Fr2H3Rb (No. 139) by r2SCAN -> E_f -0.21 eV atom⁻¹